Simulation summary

TiSi<sub>2</sub>(131) surface step Si<sub>2</sub>Cl<sub>6</sub>(ad) → SiCl<sub>2</sub>SiCl<sub>3</sub>(ad) + Cl(ad) (Strukturbericht C54, Si/Ti-terminated, cell edges a < b < c) by rev-vdW-DF2 (remark: the saddle is mainly another motion than the bond's breaking) -> Si-Cl separation at the saddle point for the dissociating bond 2.07 Å, modulus of the imaginary harmonic frequency of the transition structure on a rigid slab 59 1/cm, q<sub>ads</sub>(TS), net Bader charge -0.36 e, ZPE correction to E<sub>a</sub>,fwd -0.02 eV
surface reaction SiCl<sub>4</sub>(a) → SiCl<sub>3</sub>(a) + Cl(a) on the Si termination of Mo<sub>3</sub>Si(110) in the presence of 5.9 preadsorbed Si atoms per nm², 1.35 nm² cell by rev-vdW-DF2 -> Si-Cl separation at the saddle point for the dissociating bond 2.21 Å, modulus of the imaginary harmonic frequency of the transition structure on a rigid slab 58 1/cm, q<sub>ads</sub>(TS), net Bader charge -0.37 e, ZPE correction to E<sub>a</sub>,fwd -0.03 eV
reaction SiCl4* → SiCl3* + Cl* on Si-terminated PtSi(011) (axes b < a < c) precovered with 3.8 CH3 per nm², 1.58 nm² cell by rev-vdW-DF2 (remark: the saddle is mainly another motion than the bond's breaking) -> Si-Cl separation at the saddle point for the dissociating bond 2.09 Å, modulus of the imaginary harmonic frequency of the transition structure on a rigid slab 86 1/cm, q<sub>ads</sub>(TS), net Bader charge -0.28 e, ZPE correction to E<sub>a</sub>,fwd -0.02 eV
surface reaction SiCl<sub>4</sub>_ad → SiCl<sub>3</sub>_ad + Cl_ad on Si-terminated CoSi<sub>2</sub>(111) in the presence of 5.4 coadsorbed Co per nm², 1.12 nm² cell by rev-vdW-DF2 (remark: the program warned about an electronic state; the saddle is mainly another motion than the bond's breaking) -> Si-Cl separation at the saddle point for the dissociating bond 2.09 Å, modulus of the imaginary harmonic frequency of the transition structure on a rigid slab 108 1/cm, q<sub>ads</sub>(TS), net Bader charge -0.18 e, ZPE correction to E<sub>a</sub>,fwd -0.02 eV
elementary step *SiCl<sub>3</sub>F → *SiCl<sub>2</sub>F + *Cl on the Ni/Si-terminated (010) facet of NiSi in the cell setting with b < a < c by rev-vdW-DF2 -> Si-Cl separation at the saddle point for the dissociating bond 2.14 Å, modulus of the imaginary harmonic frequency of the transition structure on a rigid slab 101 1/cm, q<sub>ads</sub>(TS), net Bader charge -0.23 e, ZPE correction to E<sub>a</sub>,fwd -0.02 eV